Calculated properties

compound & space group & functional & result \\
\hline
La3InGa3 & C2/m & r²SCAN & mean Bader basin volume (La) 26.6 Å³; mean Bader basin volume (In) 27.1 Å³; mean Bader basin volume (Ga) 27.4 Å³ \\
monoclinic HfO$_{2}$ & P2$_{1}$/c & r²SCAN & mean Bader basin volume (Hf) 9.8 Å³; mean Bader basin volume (O) 12.4 Å³ \\
Rb$_{3}$GeSe$_{3}$ & C2/m & r2SCAN+rVV10 & mean Bader basin volume (Rb) 29.7 Å³; mean Bader basin volume (Ge) 17.2 Å³; mean Bader basin volume (Se) 43.3 Å³ \\
La$_{2}$PdGa$_{3}$Ge$_{4}$ & P$\bar{4}$m2 & r²SCAN & mean Bader basin volume (La) 22.9 Å³; mean Bader basin volume (Pd) 21.0 Å³; mean Bader basin volume (Ga) 17.6 Å³; mean Bader basin volume (Ge) 21.5 Å³ \\
YZrCu$_{6}$ & Pmm2 & r²SCAN & mean Bader basin volume (Y) 14.6 Å³; mean Bader basin volume (Zr) 14.0 Å³; mean Bader basin volume (Cu) 15.5 Å³ \\
GdCuOS & P4/nmm & r²SCAN & mean Bader basin volume (Gd) 15.1 Å³; mean Bader basin volume (Cu) 12.4 Å³; mean Bader basin volume (O) 12.0 Å³; mean Bader basin volume (S) 22.3 Å³ \\
HfNi$_{11}$P & C2/m & r²SCAN & mean Bader basin volume (Hf) 12.9 Å³; mean Bader basin volume (Ni) 11.0 Å³; mean Bader basin volume (P) 12.5 Å³ \\
Th2Au3Ga & Pmm2 & r²SCAN & mean Bader basin volume (Th) 22.2 Å³; mean Bader basin volume (Au) 24.2 Å³; mean Bader basin volume (Ga) 18.8 Å³ \\
CaFe$_{5}$O$_{7}$ & P2$_{1}$/m & r2SCAN+U & mean Bader basin volume (Ca) 11.1 Å³; mean Bader basin volume (Fe) 8.8 Å³; mean Bader basin volume (O) 12.1 Å³ \\
Ba$_{2}$TiSnO$_{6}$ & Fm$\bar{3}$m & r²SCAN & mean Bader basin volume (Ba) 20.9 Å³; mean Bader basin volume (Ti) 6.9 Å³; mean Bader basin volume (Sn) 9.7 Å³; mean Bader basin volume (O) 12.6 Å³ \\
C$_{10}$H$_{16}$F$_{6}$N$_{10}$O$_{2}$Si & P$\bar{1}$ & r2SCAN+rVV10 & mean Bader basin volume (Si) 2.3 Å³; mean Bader basin volume (C) 7.3 Å³; mean Bader basin volume (O) 19.5 Å³; mean Bader basin volume (N) 15.0 Å³; mean Bader basin volume (H) 2.9 Å³; mean Bader basin volume (F) 14.5 Å³ \\
BaZnBe$_{2}$F$_{8}$ & C2/m & r²SCAN & mean Bader basin volume (Ba) 24.8 Å³; mean Bader basin volume (Zn) 8.5 Å³; mean Bader basin volume (Be) 1.3 Å³; mean Bader basin volume (F) 15.2 Å³ \\